Simulation summary

BeAg2GeS4 (space group I-42m), at the lattice parameters of BeAg2SnS4; PET-OMAD-S (machine-learned potential) (remark: without LO-TO splitting); ω_max(Γ) 491 cm⁻¹
B3 AlP, under biaxial strain of +3% in the (111) plane; r2SCAN meta-GGA (remark: without LO-TO splitting); ω_max(Γ) 428 cm⁻¹ [measured: unstrained AlP (F-43m): zone-centre TO phonon = 13.2 THz]
Sr3PtO4 (space group I4/mmm); GGA-PBEsol (remark: without LO-TO splitting); ω_max(Γ) 685 cm⁻¹
TaPd4 (space group I4/m); GGA-PBEsol (remark: without LO-TO splitting); ω_max(Γ) 205 cm⁻¹
VSi2 (space group Fddd), -0.5% biaxial strain in the (100) plane; SevenNet-l3i5 (machine-learned potential) (remark: without LO-TO splitting); ω_max(Γ) 450 cm⁻¹
Sr2AgAuPd2Si4 (space group C222); SevenNet-l3i5 (machine-learned potential) (remark: without LO-TO splitting); ω_max(Γ) 353 cm⁻¹
α-ZrSi (space group Pnma); r2SCAN meta-GGA (remark: without LO-TO splitting); ω_max(Γ) 398 cm⁻¹
LiFeF6 (space group R-3); PBEsol0 (remark: without LO-TO splitting); ω_max(Γ) 704 cm⁻¹
CsRb2Au3Br6 (space group C2/m); GGA-PBEsol (remark: without LO-TO splitting); ω_max(Γ) 254 cm⁻¹
ordered Ba2As0.5P0.5 (space group P4/mmm); HSE06 hybrid DFT (remark: without LO-TO splitting); ω_max(Γ) 195 cm⁻¹
InAl5As3P3 (space group P3m1), (0001) plane strained biaxially by -3%, remaining dimensions unchanged; GFN1-xTB (tight binding) (remark: without LO-TO splitting); ω_max(Γ) 466 cm⁻¹
Sc2O (space group P4/nmm); HSE03 (remark: without LO-TO splitting); ω_max(Γ) 417 cm⁻¹